According to r2SCAN+rVV10, calcium silver chloride (CaAgCl₄) in I4₁md, No. 109 has a formation energy per atom of -1.65 eV atom⁻¹. According to DFT (r2SCAN), intermetallic LaAu₂Al₂ in I4/mmm, No. 139 has a formation energy per atom of -0.83 eV atom⁻¹.